| compound | case | method | remark | enthalpy relative to the separated reactants at 298 K [kJ mol⁻¹] |
|---|---|---|---|---|
| encounter complex of MoF$_5$ and HN(CH$_3$)$_2$ in the gas-phase protolysis yielding Mo(N(CH$_3$)$_2$)F$_4$ and HF | in the doublet electronic state | r²SCAN-D4//ωB97X-D3(BJ) | not checked against measurements | -152.6 |